Simulation summary

Crystal; System; Functional; Remark; Average defect-induced change in the initial-state O 1s binding energy of the same atoms [eV]
amorphous InGaZnO₄ cooled from the melt at 3 K/ps; "12 non-hydroxyl O atoms (those within 4 Å of the defect) at interstitial H (charge -1; as a hydroxyl; nearest metals Ga at 2.4 Å, In at 2.7 Å, Ga at 2.7 Å, In at 2.9 Å and Ga at 3.2 Å)"; DFT-r2SCAN; "not checked against measurements; a learned potential made the glass; it may ionize in a larger cell; metals trap two of the electrons, and in HSE06 such forms are almost never as stable as charge +1; without the cell's charged background, about 0.2 eV higher per unit of positive charge"; -0.03